With BEEF-vdW, we obtain for orthorhombic Ba2AlSi3 (barium aluminum silicide) (space group Imm2, no. 44) (at the lattice parameters of Ca2AlSi3) a mean density of states in a window of roughly ±0.2 eV centred on EF of 0.462 states/eV per atom.
Calculations on tetragonal Ti-Ir compound TiIr (space group P4/mmm, no. 123) with DFT (r2SCAN) yield a mean density of states in a window of roughly ±0.2 eV centred on EF of 0.881 states/eV per atom, a mean Fermi velocity ⟨vF⟩ of 4.498 10⁵ m/s and an E − E(Cmmm) of 25.20 meV/atom.
Calculations on IrAg7 (space group Fm-3m) (+3% biaxial strain in the (001) plane) with DFT (PBEsol) yield a mean density of states in a window of roughly ±0.2 eV centred on EF of 0.400 states/eV per atom, an energy difference ΔE with respect to the unstrained lattice of 8.161 meV/atom and an average in-plane normal stress (+ tensile, − compressive) of 2.378 GPa.
With hybrid DFT (HSE06), we obtain for TiNi6In (space group P4/mmm) a mean density of states in a window of roughly ±0.2 eV centred on EF of 0.523 states/eV per atom.
With vdW-DF-cx, we obtain for tetragonal Mo-Ag-Cu compound Mo2Ag2Cu (space group I4mm, no. 107) (+0.8% uniaxial deformation along [001]) a mean density of states in a window of roughly ±0.2 eV centred on EF of 0.693 states/eV per atom, an energy difference ΔE with respect to the unstrained lattice of 0.562 meV/atom and a uniaxial normal stress (compression negative) of 1.124 GPa.
With r²SCAN+D3(BJ)-ATM, we obtain for rhombohedral Hf2ZnN (hafnium zinc nitride) (space group R-3m, no. 166) (-1.2% equibiaxial strain in (0001)) a mean density of states in a window of roughly ±0.2 eV centred on EF of 0.357 states/eV per atom, an energy difference ΔE with respect to the unstrained lattice of 4.313 meV/atom and an average in-plane normal stress (+ tensile, − compressive) of -3.784 GPa.
Calculations on hexagonal Hf2TiN (hafnium titanium nitride) (space group P63/mmc, no. 194) with HSE12s yield a mean density of states in a window of roughly ±0.2 eV centred on EF of 0.461 states/eV per atom.
With rVV10, we obtain for monoclinic Lu-Cu-Al compound Lu2CuAl3 (space group Cm, no. 8) a mean density of states in a window of roughly ±0.2 eV centred on EF of 0.617 states/eV per atom.
With hybrid DFT (HSE06), we obtain for tetragonal HfVPd2Si4 (hafnium vanadium palladium silicide) (space group P4/mmm, no. 123) a mean density of states in a window of roughly ±0.2 eV centred on EF of 0.394 states/eV per atom, a single-crystal elastic constant C11 of 192.5 GPa, a single-crystal elastic constant C12 of 156.8 GPa, a single-crystal elastic constant C13 of 144.4 GPa, a single-crystal elastic constant C33 of 202.1 GPa and a single-crystal elastic constant C44 of -20.03 GPa.
As measured, VPt3 (phase not stated) has an ordered moment of 1 μB (for V, 1.7 K, atomically ordered). Calculations on D022 VPt3 (space group I4/mmm) with AM05 yield a mean density of states in a window of roughly ±0.2 eV centred on EF of 0.962 states/eV per atom, a mean Fermi velocity ⟨vF⟩ of 2.997 10⁵ m/s, a spin polarization near EF of 19.63 % and a maximum local spin moment of 0.362 μB.
Calculations on IrCu2Zn (space group I4/mmm) with LAK yield a mean density of states in a window of roughly ±0.2 eV centred on EF of 0.557 states/eV per atom and a mean Fermi velocity ⟨vF⟩ of 4.348 10⁵ m/s.
Calculations on rhombohedral Pt-Au compound Pt3Au2 (space group R-3m, no. 166) (strained +4.5% in shear between [11-20] and [0001]) with hybrid DFT (HSE06) yield a mean density of states in a window of roughly ±0.2 eV centred on EF of 0.697 states/eV per atom, an energy difference ΔE with respect to the unstrained lattice of 2.540 meV/atom and a shear stress component of 1.152 GPa.
With rSCAN, we obtain for tetragonal Hf-V-Al compound HfV2Al4 (space group I4/mmm, no. 139) a mean density of states in a window of roughly ±0.2 eV centred on EF of 0.453 states/eV per atom.
With hybrid DFT (HSE06), we obtain for hexagonal V2W3N5 (vanadium tungsten nitride) (space group P-6m2, no. 187) a mean density of states in a window of roughly ±0.2 eV centred on EF of 0.358 states/eV per atom.
With rVV10+SOC, we obtain for hexagonal ZrWSe2Te2 (space group P-6m2, no. 187) a mean density of states in a window of roughly ±0.2 eV centred on EF of 0.674 states/eV per atom.
Calculations on cubic Nb3As (niobium arsenide) (space group Pm-3n, no. 223) with HISS yield a mean density of states in a window of roughly ±0.2 eV centred on EF of 0.265 states/eV per atom.
With AM05, we obtain for tetragonal Ba2MnZn2As2O2 (space group I4/mmm, no. 139) (-0.5% equibiaxial strain in (001)) a mean density of states in a window of roughly ±0.2 eV centred on EF of 0.324 states/eV per atom, a spin polarization near EF of -74.06 % and a maximum local spin moment of 4.142 μB.
With AM05, we obtain for antiperovskite SnY3C a mean density of states in a window of roughly ±0.2 eV centred on EF of 0.428 states/eV per atom.
Calculations on orthorhombic Pd-Ni-Ag-In compound PdNi2AgIn2 (space group Cmmm, no. 65) with AM05 yield a mean density of states in a window of roughly ±0.2 eV centred on EF of 0.607 states/eV per atom.
Calculations on trigonal TiTa3C2P2 (space group P3m1, no. 156) with DFT (PBEsol) yield a mean density of states in a window of roughly ±0.2 eV centred on EF of 0.261 states/eV per atom, a VRH shear modulus G of 162.4 GPa, an aggregate Young's modulus Y (VRH) of 398.5 GPa, a single-crystal elastic constant C11 of 409.0 GPa, a single-crystal elastic constant C12 of 122.5 GPa and a single-crystal elastic constant C13 of 176.8 GPa.
Calculations on trigonal RuSeF (space group P3m1, no. 156) with rVV10 yield a mean density of states in a window of roughly ±0.2 eV centred on EF of 0.650 states/eV per atom, a mean Fermi velocity ⟨vF⟩ of 2.058 10⁵ m/s, a spin polarization near EF of -86.20 %, a VRH shear modulus G of 20.70 GPa, an aggregate Young's modulus Y (VRH) of 54.82 GPa and a single-crystal elastic constant C11 of 97.77 GPa.
With r²SCAN+SOC, we obtain for Zr3VIn2C2 (space group P3m1) a mean density of states in a window of roughly ±0.2 eV centred on EF of 0.384 states/eV per atom.
With DFT (PBEsol), we obtain for MoN (space group P63/mmc) (at 1.5 GPa) a mean density of states in a window of roughly ±0.2 eV centred on EF of 0.378 states/eV per atom.
With r²SCAN+D3(BJ), we obtain for orthorhombic PtNO2F6 (space group Cmmm, no. 65) (P = 6 GPa) a mean density of states in a window of roughly ±0.2 eV centred on EF of 0.507 states/eV per atom, a spin polarization near EF of -92.78 % and a maximum local spin moment of 0.406 μB.
Calculations on cubic Ba-Pt compound Ba4Pt (space group Pm-3m, no. 221) with DFT (LDA) yield a mean density of states in a window of roughly ±0.2 eV centred on EF of 0.795 states/eV per atom.
With LDA (VWN), we obtain for trigonal TiPtS2Se2 (space group P3m1, no. 156) a mean density of states in a window of roughly ±0.2 eV centred on EF of 0.204 states/eV per atom.
With hybrid DFT (HSE06), we obtain for tetragonal Ti-Ta-Li compound Ti2TaLi (space group P4/mmm, no. 123) a mean density of states in a window of roughly ±0.2 eV centred on EF of 0.964 states/eV per atom and a mean Fermi velocity ⟨vF⟩ of 2.762 10⁵ m/s.
Calculations on trigonal MoGe2C3 (space group P3m1, no. 156) with WC yield a mean density of states in a window of roughly ±0.2 eV centred on EF of 0.217 states/eV per atom.
With MS-PBEl, we obtain for Re5Ga (space group Cmmm) (+3% biaxial strain in the (100) plane, other dimensions held) a mean density of states in a window of roughly ±0.2 eV centred on EF of 1.035 states/eV per atom.
Calculations on tetragonal Mg-Pt-Ag compound Mg3Pt2Ag (space group P4/mmm, no. 123) with hybrid DFT (HSE06) yield a mean density of states in a window of roughly ±0.2 eV centred on EF of 0.223 states/eV per atom.
Calculations on orthorhombic Ca-Zn compound Ca2Zn3 (space group Immm, no. 71) with mBEEF yield a mean density of states in a window of roughly ±0.2 eV centred on EF of 0.549 states/eV per atom.
With DFT (r2SCAN), we obtain for In2Se (space group P-3m1) a mean density of states in a window of roughly ±0.2 eV centred on EF of 0.283 states/eV per atom and a mean Fermi velocity ⟨vF⟩ of 8.201 10⁵ m/s.